Q: What does DFT (PBEsol) give for Cd-site In (InCd) in CdAg4MgLi2 (R-3m) (substitution level 1/4)?
A: The DOS near E_F (about ±0.4 eV) is 0.310 states/eV per atom.

Q: What does DFT (PBE) give for SiC (I4/mmm) (at a (001) biaxial strain of +2%) (remark: doubtful)?
A: The DOS near E_F (about ±0.4 eV) is 0.137 states/eV per atom.